Calculated properties

H2O* → OH* + H* on Mo(321) precovered with 3.6 N(CH3)2/nm², lateral cell area: 1.11 nm² by harmonic transition-state theory on RPBE//rev-vdW-DF2 (remark: any barrier to entering the layer is left out) → common logarithm of the reaction probability per surface collision from the gas phase at 300 °C, layer blocking not included -6.5
tantalum in place of an iridium atom in amorphous Ir45Ta55, averaged over the different sites by r2SCAN (remark: not checked against measurements; a learned potential made the glass; only 1 site gave a value; sites were chosen for an easy hop of the host's atom) → defect-pair binding energy with a neighbouring V_Ir (positive: attractive, negative: repulsive) -0.21 eV
amorphous gallium zinc oxide with an atomic Ga:Zn ratio of 2:1, O atom (bonded to 1 Ga and 3 Zn; 3.91 Å from the defect) at interstitial H (charge +1; as a hydroxyl; nearest metals Zn at 2.3 Å, Ga at 2.4 Å, Zn at 2.5 Å, Ga at 2.7 Å and Ga at 3.2 Å) by LAK on r²SCAN geometries (remark: such values missed their lab check; a learned potential made the glass; includes a lasting rearrangement of the glass) → ¹⁷O quadrupolar coupling constant C_Q 1.78 MHz
OH⁻-induced rupture of the Si–C bond of SiF3-CH2Si(OH)3 (a molecular model of SiC or SiCO) in aqueous media, plus 3 explicit H2O, etchant conc. 1 M, proceeding associatively on a path other than the lowest found by ωB97M-V/SMD//B3LYP-D4 (remark: this method missed its lab check) → effective activation Gibbs energy at 25 °C (maximum rise above the lowest preceding minimum, reactants included) 142.2 kJ mol⁻¹
wurtzite GaN, Fe incorporated on the Ga sublattice paired with P incorporated on the N sublattice (FeGa–PN), charge -1, spin 2, about Cs symmetry, nucleus: Ga with 4 N at 1.90 to 1.96 Å, 3.27 Å from the atom with the most spin, mean of 2 alike by HSE06 → ⁶⁹Ga quadrupole coupling constant -16.3 MHz, asymmetry parameter η 0.26, Voronoi atomic spin population ρ 0.005 electrons, atomic s spin population ρs (PAW sphere) 0.002 electrons, spin-up minus spin-down p occupation in the atom's PAW sphere 0.002 electrons, d-orbital spin population in the atom's PAW sphere 0.002 electrons
monoclinic HfO2, Zr incorporated on the Hf sublattice paired with an O interstitial (Zr_Hf–O_i), charge -1, spin 1/2, about C1 symmetry, nucleus: O with 2 Hf at 2.04 to 2.14 Å and 1 Zr at 2.06 Å, 2.52 Å from the atom with the most spin by HSE06 (remark: this charge is never the stable one) → ¹⁷O HFC principal value Aii (lowest in magnitude) -2.08 MHz, principal component of A(¹⁷O) with the second-largest magnitude -2.17 MHz, oxygen-17 hyperfine interaction tensor eigenvalue farthest from zero -18.9 MHz, core contribution to the ¹⁷O Fermi contact term 4.45 MHz
Ge-I, substitutional Cd (CdGe), at the measured lattice, charge 0, spin 1, about C3v symmetry, nucleus: Ge with 4 Ge at 2.45 Å, 6.12 Å from the atom with the most spin, mean of 6 alike by r²SCAN on HSE06 geometries (remark: probably depends on the cell's size; sensitive to the k-mesh) → Voronoi atomic spin population ρ 0.018 electrons
gaseous Ru(CO)3(py), name: tricarbonyl(pyridine)ruthenium by G0W0@ωB97X-D3(BJ)//ωB97X-D3(BJ) (remark: not checked against measurements) → vertical ionization energy from occupied level 13 (counted from the HOMO, degenerate levels as one) 15.1 eV, vertical ionization energy from occupied level 14 (counted from the HOMO, degenerate levels as one) 15.5 eV, vertical ionization energy from occupied level 15 (counted from the HOMO, degenerate levels as one) 15.8 eV, vertical ionization energy from occupied level 16 (counted from the HOMO, degenerate levels as one) 17.1 eV, vertical ionization energy from occupied level 17 (counted from the HOMO, degenerate levels as one) 17.2 eV, vertical ionization energy from occupied level 18 (counted from the HOMO, degenerate levels as one) 17.9 eV
Sb diffusion along the (11-21)[1-100] symmetric tilt grain boundary in hcp Ru by PBEsol (remark: the same calculation in r2SCAN missed its lab check) → ΔE_seg (reference: most stable solute site in bulk Ru, negative = segregation favored) -0.59 eV
monolayer H-WTe2 on a polar monolayer of CuInP2S6, √3×√3 on 1×1 cells, rotated by 30°, the polar layer strained to fit, the polar layer's dipole away from H-WTe2, which lies on its side without the Cu by optB86b-vdW (remark: not checked against measurements) → valence band offset (H-WTe2's edge minus the polar layer's) 1.405 eV, valence band edge of H-WTe2 relative to the vacuum below the polar layer -4.572 eV, conduction band offset (H-WTe2's edge minus the polar layer's) 0.880 eV, conduction band edge of H-WTe2 relative to the vacuum below the polar layer -3.419 eV
c-AsB, Ba incorporated on the B sublattice (BaB) by r²SCAN with HSE06 band edges (remark: not converged with the cell's size; this method missed its lab check) → (+1/0) defect level above the top of the valence band 0.43 eV, (+1/0) defect level below the bottom of the conduction band 1.39 eV
protonolysis reaction GeH(OH)3(g) + H2O(g) → Ge(OH)4(g) + H2(g) by ωB97X-D3(BJ) → length of the new germanium–oxygen bond in the first reaction product 1.76 angstrom, Ge–O Mayer bond order in the first product (new bond) 1.13, Hirshfeld partial charge on the Ge atom of the first product 0.64 e, length of the new H-H bond in the second product 0.76 angstrom, MBO(H–H) for the new bond in product 2 1.00
4H-CSi, Ni incorporated on the Si sublattice (NiSi), polytype 4H, Si h-site, defect charge -2, spin 2S = 2, no carrier-phonon scattering, orientational average by PBEsol (partly with r²SCAN force constants) + T-matrix and Boltzmann transport (remark: the same calculation in r2SCAN missed its lab check on dopants that give free carriers; the defect's scattering is probably a little low; leaves out scattering by the defect's spin or reorientation; from a small supercell, whose images affect the defect strongly; the force constants are rough; sensitive to a small gap between the defect's levels) → phonon thermal conductivity at 300 K and a defect density of 1 × 10¹⁷ cm⁻³ 414 W m⁻¹ K⁻¹, kL (300 K, defect conc. 1e18 cm⁻³) 360 W m⁻¹ K⁻¹, κL at 300 K with 1 × 10¹⁹ defects/cm³ 217 W m⁻¹ K⁻¹, lattice thermal conductivity at 300 K for a defect concentration of 1 × 10²⁰ cm⁻³ 72.6 W m⁻¹ K⁻¹
TiN(111), with a full layer of NH in the places of the next N, N atom (in C6H18N3Zr; bonded to 2 C and Zr; accepting an H bond from N; one of 3 alike) of the adsorbed product of the step N-H* + Zr(NMe2)4 → N-Zr(NMe2)3* + HNMe2, coverage 1.08 per nm² by r²SCAN ΔSCF on r²SCAN+rVV10 geometries (remark: not checked against measurements; an idealized termination; the product may have lower forms) → initial-state part of the N 1s shift (relative to N bonded to 2 C and Zr in gaseous Zr(NMe2)4, after adding the adsorbate-free surface's work function) -1.00 eV
aqueous-phase scission of the tin–oxygen bond in Sn(OH)3-OSn(OH)3 (a molecular model for SnO2) by the HF2⁻ ion, no explicit water beyond the model, etchant concentration 1 mol·L⁻¹, initial binding of the new group at the metal by LC-ωPBE-D3(BJ)/SMD//B3LYP-D4 (remark: this method missed its lab check; the metal has fewer neighbors than in many solids, so may react far more easily than its film; the metal may hold too few waters; with so few waters the barrier may be far off; ωB97M-V's barriers on metals are below measured ones; forms with a further bridge, which can be much lower, were left out) → effective activation Gibbs energy at 25 °C (maximum rise above the lowest preceding minimum, reactants included) 49.2 kJ mol⁻¹, per-bond log10 TST rate (rate in s⁻¹) for 1 M etchant at T = 25 °C 4.2
gas-phase oxidative addition Rh(acac)(cod) + SiH2Cl2 → Rh(SiH2Cl)(acac)(cod)Cl, acac: acetylacetonate, cod: 1,5-cyclooctadiene by ωB97X-D3(BJ) (remark: a species has a lower, rearranged form) → reaction entropy ΔSr (298 K, 1 bar) -188.5 J/(mol K), zero-point energy correction to the reaction enthalpy 8.3 kJ mol⁻¹
otherwise H-covered Si(001)-2×1, reaction CH3* + H* → CH4(g) (recombinative desorption) at facing atoms of two dimer rows (Si-CH3 and Ge-H), 2.36 nm² cell by transition-state theory on HSE06-D3(BJ)//r²SCAN+rVV10 with a ωB97M-V cluster correction (remark: r2SCAN+rVV10 missed its lab check on barriers) → log_10 of the elementary rate constant k in s⁻¹ for passage over the barrier at T = 400 °C -12.2, log_10 of the elementary rate constant k in s⁻¹ for passage over the barrier at T = 600 °C -6.5, log_10 of the elementary rate constant k in s⁻¹ for passage over the barrier at T = 800 °C -2.9, log_10 of the elementary rate constant k in s⁻¹ for passage over the barrier at T = 1000 °C -0.4
In on Si's site with added H near the interface of pseudomorphic Si0.75Ge0.25 on Si(001), 3.4 Å from interface 1 on the Si side by HSE06 (remark: one site in one model; the passivant doesn't stay bonded at the defect) → total spin magnetic moment (q = -2) 0.00 μB
monoclinic O2Zr [No. 14], Al incorporated on the Zr sublattice paired with Ga incorporated on the Zr sublattice (AlZr–GaZr), most stable configuration of each charge state by HSE06 (remark: its two charges lie on unlike sites or axes; not checked against measurements) → (0/-2) defect level above the top of the valence band 1.67 eV, dε(0/-2)/dP, referenced to the VBM -2 meV/GPa, d[EC − ε(0/-2)]/dP -1 meV/GPa
HfZrO4 [Pc], N on O's site next to Ti on Hf's site, polar orthorhombic phase, Hf and Zr in alternate (001) planes, charge +3, at a 3-fold site of O, C1 symmetry, atom: the defect's N, with 2 O, 1 Ti and 1 Hf as neighbours by r2SCAN → largest principal self-force constant with all other atoms frozen 31.3 eV/Å², intermediate principal value of the onsite force-constant tensor Φii (all other atoms clamped) 18.1 eV/Å², smallest eigenvalue of the on-site force-constant matrix with all other atoms held fixed 16.9 eV/Å²
the reactant complex of the gas-phase ligand exchange MoO2Br2 + In(CH3)3 → MoO2(CH3)Br + In(CH3)2Br, singlet by ωB97X-D3(BJ) → scissile Mo–Br bond distance 2.37 angstrom, Mayer bond order (MBO) of the Mo–Br bond cleaved during the reaction 1.07, scissile In–C bond distance 2.16 angstrom, Mayer bond order (MBO) of the In–C bond cleaved during the reaction 1.01, distance between the Mo and C atoms that become bonded in the reaction 3.69 angstrom, MBO of the Mo–C bond that forms in the reaction 0.04
amorphous indium gallium oxide with an atomic In:Ga ratio of 1:1, In atom (bonded to 6 O and 1 H; to 6 O without the defect; 2.02 Å from the defect) at interstitial H (charge -1; as H on metal; nearest metals Ga at 1.5 Å, In at 2.0 Å, In at 2.8 Å, Ga at 3.1 Å and In at 3.5 Å) by r2SCAN (remark: not checked against measurements; a learned potential made the glass; usually not the lowest form at this charge; without the cell's charged background, about 0.2 eV higher per unit of positive charge; with the core hole its sign may differ) → initial-state ΔBE(In 1s) vs. the In mean in the defect-free film -0.19 eV, initial-state chemical shift of the In 1s XPS binding energy from the same atom's defect-free value 0.23 eV
intermetallic Al3Sc [No. 221], phosphorus atoms randomly occupying aluminum lattice sites, 2.9 defects per 100 lattice sites, i.e. 4% of the Al sublattice, static lattice, directionally averaged by PBEsol + Kubo-Greenwood → residual resistivity ρ0 19.6 uOhm cm, concentration-normalised residual resistivity of the defects 6.8 μΩ cm per % of sites
hexagonal wurtzite Al0.67Sc0.33N with a cation-site Si fraction of 4.17% and an anion-site C fraction of 4.17%, stress-free, one Al30Sc16Si2C2N46 SQS, homogeneous ferroelectric reversal along the path through the layered-hexagonal nonpolar reference by PBEsol (remark: the same calculation in r2SCAN+rVV10 missed its lab check; real films switch at far lower fields) → Ec,int from the path's maximum slope, forward direction 10.9 MV/cm, Ec,int from the path's maximum slope, backward direction 9.5 MV/cm
reaction Ir(C2H4)2(acac)* → Ir(C2H4)(acac)* + C2H4* on Ir(100), acac: acetylacetonate by harmonic transition-state theory on optB88-vdW//rev-vdW-DF2 (remark: the same calculation in rev-vdW-DF2 missed its lab check on barriers; it probably has a faster way to split) → log10 kf(200 °C) in s⁻¹ 11.8, log10 kf(300 °C) in s⁻¹ 12.1, log10 kf(400 °C) in s⁻¹ 12.3, log10 of the reverse rate constant in s⁻¹ at 300 °C, per site at unit coverages 0.9, log10 of the reactive uptake coefficient per gas-surface collision at T = 300 °C 0.0
hafnium nitride HfN [No. 225], one Cl atom captured by the N monovacancy, Cl coordination: 6 Hf + 12 N, vacancy E_f included, Cl ref.: HCl with H2 evolved, N ref.: pure element by r2SCAN (remark: not checked against measurements) → solution energy E_sol excluding zero-point energy 6.41 eV, solution energy E_sol including zero-point energy 6.42 eV
interstitial H in amorphous In-Sn-O with an In/Sn atomic ratio of 5/1, 155-atom supercell, sample 2 by HSE06 (remark: a learned potential made the glass; the activation energy is too high, to judge by measurements on In-Ga-Zn oxides) → long-range diffusion barrier relative to the most stable site, q = +1 1.44 eV
bare Pnma-NiSi(010) (shortest cell edge along b), C atom (bonded to 3 C and Ru) of intact adsorbed Ru(EtCp)2, surface coverage 0.44 nm⁻² by RPBE ΔSCF on r²SCAN+rVV10 geometries (remark: its lab check passed, but had no case like this; the thin slab distorts; the surface is metastable, as it has a lower form; partly dissociated, with a bond stretched by over 18%) → C 1s core-level binding energy (CLBE, Fermi-level reference, aligned to one measured peak) 284.74 eV
solid C6H20N4Si (SMILES CN(C)N[Si](C)(C)NN(C)C), molecular solid, P-1, 2 f.u. per primitive cell by r²SCAN-D4//rev-vdW-DF2 (remark: the same calculation in rev-vdW-DF2 missed its lab check on differences between like compounds; melting and decomposition are ignored) → log₁₀[p_vap(-25 °C)/Pa] 0.8
EtSH adsorbed on fluorinated hexagonal La2O3(0001), with 15.0 F per nm², molecular adsorption, coverage 0.83 nm⁻² by r²SCAN+rVV10 (remark: one of several forms of this termination; the surface is metastable, as it has a lower form) → distortion energy of the surface on adsorption 0.06 eV, adsorbate deformation energy 0.00 eV, adsorbate-surface interaction energy E_int at the adsorbed geometry -0.78 eV, nonlocal dispersion contribution to the adsorption energy -0.21 eV
bare bixbyite Y2O3(111), reaction Y(dmae)3* + 3 H* (on O) → Y vacancy holding 3 H + Y(dmae)3(g) (dmae = 2-dimethylaminoethoxide) at a top Y atom (originally bonded to 5 O), 1.94 nm² cell by RPBE//r²SCAN+rVV10 (remark: not checked against measurements; a state may be metastable) → E_des of the etch product 2.73 eV
an N vacancy near the interface of Si4O5N2 on Si(001), 1.7 Å into the amorphous Si4O5N2 from interface 1, at a site bonded to 3 Si by HSE06 (remark: one site in one model; the carrier is trapped on other atoms nearby; its rebonding leaves an atom further out short of a bond; this method missed its lab check) → (+1/0) charge transition level above the Si VBM 0.69 eV, thermodynamic transition level (+1/0), energy below the conduction band minimum of Si 0.43 eV, defect level (+1/0) above EV of a-Si4O5N2 3.14 eV, EC − Et (+1/0, a-Si4O5N2) 2.87 eV